First-principles data

PET-MAD-S 1.6 (machine-learned potential) run on scandium gold sulfide ScAuS2 in R-3m, rhombohedral finished: B0 = 68 GPa
PET-OMat-S (machine-learned potential) run on HfZrCuZn in P4mm finished: B0 = 112 GPa
PET-OMat-S (machine-learned potential) run on ScInN2 in C2/m finished: B0 = 178 GPa
DFT (PBEsol) run on Y2ZnGe3 in P-6m2 finished: B0 = 82 GPa
DFT-LDA run on copper indium tin telluride CuInSnTe4 in I-4, tetragonal finished: B0 = 32 GPa
DFT (PBEsol) run on lithium scandium platinum silicide LiScPtSi in F-43m, cubic finished: B0 = 135 GPa
DFT (PBEsol) run on BaSrCa2O2Te2 in P3m1, trigonal finished: B0 = 42 GPa
DFT (PBEsol) run on manganese cadmium nitride Mn3CdN in Pm-3m, cubic (remark: not the ground state) finished: B0 = 204 GPa